DFT results

Task: estimate the DFT-PBEsol result for a (100)-oriented surface of Ga5 P4 Sb1 (space group Imm2) (thickness t = 4.0 Å) (remark: doubtful: it includes the strain energy of another functional's geometry).
Answer: surface formation energy 0.65 J m⁻²

Q: What does DFT-r2SCAN give for a (010)-oriented surface of Ge1 Mo1 Si5 W2 (space group Cm) (thickness t = 6.8 Å)?
A: The work function φ is 4.28 eV.

Task: estimate the DFT-PBE result for a (100)-oriented surface of Ca1 H4 Sr1 (space group Pmn2<sub>1</sub>) (thickness t = 3.7 Å).
Answer: surface formation energy 0.47 J m⁻²

Task: estimate the DFT-PBEsol result for a two-dimensional structure of Al1 B2 N3.
Answer: ionization potential (IP) 5.51 eV

Task: estimate the MACE-MPA-0+D3(BJ) (machine-learned potential) result for a two-dimensional structure of Br12 Li1 Na1 Nb2 (space group Pc) (1-layer slab).
Answer: energy of cleavage 0.30 J m⁻²

Q: What does DFT-PBEsol give for a substitutional indium impurity at the zinc site (site 2 of 2) in Mg1 O2 Zn1 (space group C2/m) (site fraction 1/9)?
A: The a is 10.04 Å, the lattice parameter b is 3.030 Å, the unit-cell parameter c is 8.599 Å, the ⟨d⟩ from the doped site to its 6 NNs is 2.197 Å and the change in average atomic volume is 3.368 %.

Q: What does WC give for a neutral vacancy on the titanium sublattice (next to 6 N) in C1 N4 Ti5 (space group C2/m) (30-atom supercell)?
A: The density of states within about 0.4 eV of the Fermi energy is 0.310 states/eV per atom.

Q: What does HSE06@PBE give for Be3P2 (space group Ia-3)?
A: The computed largest gap near E<sub>F</sub> is 1.513 eV and the computed energy gap between occupied and unoccupied states is 1.513 eV.

Task: estimate the DFT-PBEsol result for a (10-10)-oriented surface of Al1 Ga1 (space group R-3m) (thickness t = 10.0 Å).
Answer: average nearest-neighbor distance ⟨d<sub>NN</sub>⟩ 2.775 Å, film thickness t from the outermost nuclear positions 8.822 Å and shortest interatomic distance 2.738 Å

Q: What does DFT-HSE06 give for O4 Si1 Sn1 (space group Pmn2<sub>1</sub>)?
A: The computed band gap E<sub>g</sub> is 3.84 eV.

Q: What does RPBE give for a neutral Sb vacancy (6-fold site) in Sr3Zn4Sb4 (space group C2/m) (33-atom cell)?
A: The density of states within about 0.4 eV of the Fermi energy is 0.299 states/eV per atom.

Task: estimate the DFT (LDA) result for a neutral vacancy on the oxygen sublattice (next to 2 Ta) in yttrium tantalate (space group I-4m2) (30-atom supercell) (remark: doubtful).
Answer: total spin magnetic moment of the cell 0.218 μ_B and maximum spin magnetic moment on a single atom 0.029 μ_B